With LDA, we obtain for triclinic C4H10Br2CuN10 (space group P-1) (under 2 GPa pressure) (remark: doubtful) a mh* (harmonic average over directions) of 4.881 mₑ.
Calculations on orthorhombic B6NP5 (space group Pmm2) ((001)-plane biaxial strain: +1.5%) with TASK yield a mh* (harmonic average over directions) of 0.254 mₑ and a median of the energy distribution of optical transitions of 7.019 eV.